DFT results

Q: What does r²SCAN+rVV10 give for the reaction Si-O + H2O → Si-OH + H-O of one molecule with one Si-O bond in amorphous SiO2 (densified) (at one 1.62 Å bond picked for a low transition state, with the attacked Si bonded to 4 O, and the leaving O to 2 Si at an angle of 138° to the bond, at the transition state) (remark: the glass is a bond-switching model)?
A: The ν_imag (rest of the glass frozen) is 954 cm-1, the Si–O distance (attacked atom to leaving atom) is 1.92 angstrom, the Si–O_mol distance at the attacked Si is 1.73 angstrom, the distance between the O of the molecule and the transferred H is 1.15 angstrom and the d(O_leaving–H_transferred) is 1.28 angstrom.

Task: estimate the PBEsol result for a substitutional In atom in fcc platinum (remark: this method missed its lab check).
Answer: Ω_rel 3.5 Å³, biaxial strain coefficient of the formation energy, (111) plane, tensile strain positive -49 meV/% and slope of defect formation energy vs. axial tensile strain, uniaxial stress in the [100] direction -11 meV/%

Q: What does PBE0-D3(BJ)//ωB97X-D3(BJ) give for the gas-phase dissociative ionization e⁻ + Rh(OAc) → Rh⁺ + OAc + 2 e⁻ (remark: not checked against measurements; an atom's spin-orbit lowering may be too small)?
A: The thermodynamic threshold (T = 0 K) is 10.91 eV.

Task: estimate the r²SCAN+rVV10 result for SiMe4 adsorbed on TiN(111), with a full layer of O in the places of the next N, and H on one O in three (coverage 1.08 per nm², intact) (remark: an idealized termination).
Answer: net Bader charge of the adsorbate 0.03 e and ΔΦ_ads -0.04 eV

Q: What does transition-state theory on HSE06-D3(BJ)//r²SCAN+rVV10 with a ωB97M-V cluster correction give for the etch step (*Si)2Si(OH)2 + H2O(g) → (*Si)Si(OH)3 + *SiH (H2O breaking the Si-Si back bond; once the site has reacted with 1 H2O) on H-covered Si0.5Ge0.5(100) surface (2×1, 1 H on each dimer atom) (at the Si that starts bonded to O at 1.64, O at 1.65, Si at 2.36 and Si at 2.36 Å, whose 2.36 Å bond breaks, 1.22 nm² cell) (remark: r2SCAN+rVV10 missed its lab check on barriers; one random arrangement of the alloy)?
A: The log10 of the reaction rate per free site in s⁻¹ from the gas phase at 1 Torr and 25 °C is -13.2, the log10 of the reaction rate per free site in s⁻¹ from the gas phase at 1 Torr and 250 °C is -6.9, the log10 of the reaction rate per free site in s⁻¹ from the gas phase at 1 Torr and 600 °C is -3.5, the log10 of the elementary-step rate constant in s⁻¹ from the adsorbed state at T = 25 °C is -10.2, the log10 of the elementary-step rate constant in s⁻¹ from the adsorbed state at T = 250 °C is -0.9 and the log10 of the elementary-step rate constant in s⁻¹ from the adsorbed state at T = 600 °C is 4.0.

Q: What does rev-vdW-DF2 give for the reaction TaNBr2* → TaBr2* + N* on N-terminated ε-TaN(10-11) (remark: this method puts whole depositions too far uphill)?
A: The Δ_rE for separately adsorbed species is 1.17 eV.

Q: What does r2SCAN give for an O atom (bonded to 3 In; 3.79 Å from the defect) at an O vacancy (charge 0; the missing O was bonded to 1 In and 2 Zn; nearest metals In at 1.7 Å, Zn at 1.7 Å, Zn at 2.9 Å, Ga at 3.1 Å and Ga at 3.3 Å) in amorphous InGaZnO4 of low density (5.24 g/cm³) (remark: such values missed their lab check; a learned potential made the glass)?
A: The C_Q(¹⁷O) is 4.81 MHz and the η (EFG) is 0.49.

Q: What does LC-ωPBE-D3(BJ)/SMD//B3LYP-D4 with no outer waters give for the aqueous conversion of [Sr(C2H4NO2)(H2O)7]⁺ (dodecahedral, singlet, ligand bound by 1 carboxyl O) to [Sr(C2H4NO2)(H2O)6]⁺ (square antiprismatic, singlet, ligand bound by 1 amine N and 1 carboxyl O) (balanced by liquid water; ligand, in any protonation state: glycinate) (remark: not checked against measurements)?
A: The standard-state Gibbs free energy change (25 °C) is -0.7 kJ mol⁻¹.

Task: estimate the r²SCAN+rVV10 result for HF adsorbed on bare GaAs(110) (coverage 0.74 per nm², intact).
Answer: net Bader charge of the adsorbate -0.08 e and adsorption-induced change in vacuum level, ΔE_vac 0.03 eV

Q: What does DD-PBE0 give for interstitial H in amorphous In-Ga-Zn oxide (In:Ga:Zn = 2:1:1) (171-atom sample no. 2, Fermi level at the conduction band minimum, against ½H2) (remark: a learned potential made the glass; not checked against measurements)?
A: The E_f at the most stable site (q = +1) is -0.72 eV, the formation energy at the most stable site in charge state -1 (hydride only at charge -1) is 0.37 eV and the minimum formation energy across sites in the -1 charge state (O–H configuration with two electrons trapped nearby) is -0.60 eV.

Task: estimate the HSE06 result for substitutional Y on the Si site in beta-silicon nitride (charge 0, spin 1/2, about Cs symmetry, nucleus: Si with 4 N at 1.70 to 1.73 Å, 1.73 Å from the atom with the most spin).
Answer: net unpaired spin inside the atomic Voronoi polyhedron 0.005 electrons, s-projected spin magnetization within the atom's PAW sphere -0.003 electrons, net p-electron spin within the atom's projector augmented-wave sphere -0.006 electrons and d contribution to the site's PAW-sphere spin magnetisation 0.008 electrons

Q: What does B3LYP-D4/C-PCM give for the first transition state in the aqueous cleavage of the Si-Ge bond of SiH2(GeH3)-GeH3 (a cluster model of SiGe) by OH⁻ with N(CH3)4⁺ (3 further explicit waters, etchant at 1 mol/L, its parts already together, associative path; at this point: Si-O forms) (remark: a structure keeps a stray imaginary mode; the vibrations don't confirm a saddle)?
A: The Si–Ge distance to the leaving group is 2.385 angstrom, the modulus of the imaginary frequency ω_i is 11 cm-1, the silicon–oxygen separation along the forming bond is 2.319 angstrom and the angle between the forming bond and the leaving-group bond is 82 deg.

Task: estimate the HISS result for hydrogen interstitial (H_i) in a-In-Ga-Zn-O with In:Ga:Zn = 1:1:2 (162-atom sample no. 5, Fermi level at the conduction band minimum, against ½H2) (remark: a learned potential made the glass; not checked against measurements).
Answer: E_f at the most stable site (q = +1) -0.63 eV and formation energy at the most stable site in charge state -1 (hydride only at charge -1) 0.44 eV

Task: estimate the transition-state theory on rev-vdW-DF2//r²SCAN+rVV10 (no better than guessing on published processes) result for the initial uptake of (cyclopentadienyl)tris(dimethylamido)hafnium with no inhibitor on W(110), with half a layer of O in threefold hollows (2×1) versus amorphous SiO2 with 4.1 OH per nm² (precursor at 10 Pa) (remark: this method missed its lab check on sticking probabilities; first steps on ideal surfaces, not a film's selectivity; one patch of a glass that a learned potential made; the limits are for a further step that takes 1 s or no time; the slab has a lower form; this approach missed its lab check on selectivity; uptake on O-covered W may be too high).
Answer: lower limit of log10 of the uptake rate on O-covered W over that on SiO2 (150 °C) -2.5, lower limit of log10 of the uptake rate on O-covered W over that on SiO2 (250 °C) -6.7, lower limit of log10 of the uptake rate on O-covered W over that on SiO2 (350 °C) -7.7, upper limit of log10 of the uptake rate on O-covered W over that on SiO2 (150 °C) 0.0, upper limit of log10 of the uptake rate on O-covered W over that on SiO2 (250 °C) 0.0 and upper limit of log10 of the uptake rate on O-covered W over that on SiO2 (350 °C) 0.0

Task: estimate the transition-state theory on PBE0-D3(BJ) result for the gas-phase reaction Y(OMe)3 + H2O → Y(OH)(OMe)2 + MeOH (remark: not checked against measurements; the saddle lies below the separated products; the reactants first form a complex; the barrier from the reactants' complex may be much higher).
Answer: log10 of the pseudo-first-order rate constant in s⁻¹ at 100 Pa of co-reactant and 200 °C 6.5, log10 of the pseudo-first-order rate constant in s⁻¹ at 100 Pa of co-reactant and 300 °C 6.7 and log10 of the pseudo-first-order rate constant in s⁻¹ at 100 Pa of co-reactant and 400 °C 6.8

Q: What does rev-vdW-DF2 give for *NH3 → *NH2 + *H on C2H5*-precovered Ru(10-15), 5.9 C2H5* nm⁻² (1.35 nm² cell) (remark: the layer has a lower arrangement that the search missed; the layer rearranges into a higher form than its reference, and a lower one may exist; the search may have missed a lower arrangement of the layer)?
A: The r(N···H) of the scissile bond in the transition structure is 1.39 angstrom, the modulus of the imaginary harmonic frequency of the transition structure on a rigid slab is 1194 cm-1, the q_ads(TS), net Bader charge is -0.18 e and the ZPE difference between transition state and initial state is -0.21 eV.

Task: estimate the LAK on r²SCAN geometries result for an O atom (neighbours Ga at 1.86 Å (which has 4 O), Zn at 1.95 Å (3 O), In at 2.10 Å (5 O); 2.91 Å from the defect) at an O vacancy (charge +1; the missing O was bonded to 2 Ga and 1 Zn; nearest metals Ga at 1.9 Å, Zn at 1.9 Å, Ga at 1.9 Å, Ga at 3.1 Å and Ga at 3.3 Å) in amorphous In-Ga-Zn-O (In:Ga:Zn = 1:2:1) (remark: not checked against measurements; a learned potential made the glass; the structure isn't a minimum in HSE06; this form is never the stable one in HSE06).
Answer: Fermi contact coupling A_iso of ¹⁷O -21.9 MHz, ¹⁷O hyperfine principal value (smallest in magnitude) -15.8 MHz, intermediate-magnitude ¹⁷O A-tensor principal component -16.0 MHz and ¹⁷O hyperfine principal value (largest in magnitude) -33.8 MHz

Q: What does harmonic transition-state theory on optB88-vdW//rev-vdW-DF2 give for the reaction RhCp(CO)2* → RhCp(CO)* + CO* on Rh(111) precovered with 1.9 (Cp) per nm² (1.57 nm² cell) (remark: the same calculation in rev-vdW-DF2 missed its lab check on clean surfaces' barriers; may be too fast, as any rise to the separated fragments isn't counted)?
A: The log₁₀ of the forward rate constant k_f (s⁻¹) at 200 °C is 11.8, the log₁₀ of the forward rate constant k_f (s⁻¹) at 300 °C is 12.0, the log₁₀ of the forward rate constant k_f (s⁻¹) at 400 °C is 12.2 and the log10 γ (reaction probability per gas-phase collision with the surface, no blocking by the layer, 300 °C) is 0.0.

Task: estimate the r2SCAN result for single hydrogen atom at an oxygen vacancy site in amorphous In-Ga-Zn oxide, cation ratio In:Ga:Zn = 1:3:2 (mean over sites, Fermi level at the conduction band minimum, against ½O2 and ½H2) (remark: a learned potential made the glass; not checked against measurements; some of its traps are shallow in r2SCAN, and may ionise in a larger cell).
Answer: formation energy at charge -1 4.82 eV

Task: estimate the r²SCAN ΔSCF result for a substitutional N atom in diamond (carbon) (charge -1, atom: C with 1 N at 1.44 Å and 3 C at 1.52 to 1.56 Å, 1.4 Å from the defect) (remark: such values missed their lab check).
Answer: C 1s core-level shift relative to the perfect crystal 0.06 eV, initial-state contribution to the C 1s core-level shift relative to the perfect crystal 0.02 eV and final-state contribution to the C 1s core-level shift relative to the perfect crystal 0.04 eV

Task: estimate the ωB97X-D3(BJ) result for gaseous LaOF (name: fluorooxolanthanum).
Answer: net atomic charge of lanthanum in the Hirshfeld scheme 1.05 e, net atomic charge of oxygen in the Hirshfeld scheme -0.63 e and net atomic charge of fluorine in the Hirshfeld scheme -0.42 e

Q: What does optB88-vdW//rev-vdW-DF2 give for the reaction Mo((CH3)3CN)2(N(CH3)2)* → Mo((CH3)3CN)2* + N(CH3)2* on Mo(321) (remark: the same calculation in rev-vdW-DF2 missed its lab check)?
A: The E_TS − E_IS, with the adsorbed reactant as initial state is 0.61 eV.

Q: What does r²SCAN+rVV10 give for neodymium-doped zinc blende GaN, 33.3 at.% on the cation sublattice (stress-free, one quasi-random Ga32Nd16N48 cell)?
A: The ECN of Ga is 3.9, the average length of bonds to Ga is 1.976 angstrom, the ECN of Nd is 4.0, the average length of bonds to Nd is 2.321 angstrom, the ECN of N is 3.3 and the average length of bonds to N is 2.020 angstrom.

Q: What does LAK + Landauer transport give for interstitial O at the Σ3 (111)[1-10] symmetric tilt grain boundary in CsCl-type NiAl (7.04 solute atoms per nm²) (remark: the same calculation in r2SCAN missed its lab check on pure metals' clean boundaries; may not be converged)?
A: The solute-induced increase in specific grain boundary resistance is 0.248 fΩ m², the specific resistance (resistance × area) is 0.966 fΩ m², the average electron reflection coefficient is 51.0 % and the Landauer conductance divided by cross-sectional area is 0.5284 ×10¹⁵ S/m².

Q: What does ωB97M-V//ωB97X-D3(BJ) give for gaseous SiMe(NCO) (name: (isocyanato)(methyl)silicon)?
A: The Si 3p component of the MO hosting the attached electron after geometry relaxation of the anion is 88 % and the r_rms of the extra electron's orbital in the relaxed anion is 2.1 angstrom.

Q: What does r²SCAN + T-matrix and Boltzmann transport give for substitutional Si on the Al site in sapphire (aluminum oxide) (charge +1, no free-carrier scattering, 1e20 defects/cm³, averaged over directions) (remark: this method missed its lab check on dopants that give free carriers)?
A: The lattice thermal conductivity at 300 K with defect scattering from the mass difference only is 39.5 W/(m K).

Task: estimate the r²SCAN on HSE06 geometries result for the H interstitial in β-silicon carbide (3C polytype, charge 0, spin 1/2, about Cs symmetry, nucleus: C with 4 Si at 1.89 Å, 6.11 Å from the atom with the most spin, mean of 3 alike) (remark: this charge is never the stable one; the cell is far too small for this state).
Answer: net unpaired spin inside the atomic Voronoi polyhedron 0.002 electrons

Task: estimate the rev-vdW-DF2 result for an ordered monolayer of the thiol C12H26S (R-SH → RS* + ½ H2, R = dodecyl) on (100) face of bare copper (4.51 molecules per nm², 2 per cell) (remark: this kind of calculation missed its lab check; without the metal adatoms that real thiolates bind).
Answer: coating thickness t (highest atom of the surface before coating to highest atom of the monolayer, H ignored) 14.2 angstrom

Q: What does B2GP-PLYP-D3(BJ)//ωB97X-D3(BJ) give for the EI fragmentation Mo(CO)3(PH3) + e⁻ → [CO]⁺ + Mo(CO)2(PH3) + 2e⁻ (gas phase) (remark: not checked against measurements)?
A: The thermodynamic threshold (T = 0 K) is 16.04 eV.

Q: What does HSE06 on r²SCAN geometries give for an O atom (bonded to 4 In; 3.68 Å from the defect) at interstitial H (charge +1; as a hydroxyl; nearest metals In at 2.9 Å, In at 2.9 Å, In at 2.9 Å, In at 3.1 Å and In at 3.1 Å) in non-crystalline In2O3 (remark: such values missed their lab check; a learned potential made the glass)?
A: The C_Q(¹⁷O) is -3.02 MHz.

Q: What does PBEsol give for interstitial C in HfZrO4 in Pc (an ordered alloy, in the lowest form on its migration path) (remark: a rival form or path lies close; not checked against measurements)?
A: The minimum principal component of the elastic dipole tensor, charge state +4, Fermi level at the valence band maximum (positive for expansion) is 6.7 eV, the elastic dipole P_mid (intermediate eigenvalue, positive for outward expansion of the crystal), charge +4, E_F = VBM is 17.7 eV and the highest principal component of the elastic dipole tensor, P_max (charge state +4, Fermi level at the valence band maximum, positive for expansion of the host) is 25.7 eV.

Task: estimate the B2GP-PLYP-D3(BJ)//ωB97X-D3(BJ) result for the gas-phase dissociative ionization e⁻ + Ru(CO)2(CNMe) → Ru(CO)(CNMe)⁺ + CO + 2 e⁻ (CNMe: methyl isocyanide) (remark: not checked against measurements).
Answer: thermodynamic threshold (T = 0 K) 8.69 eV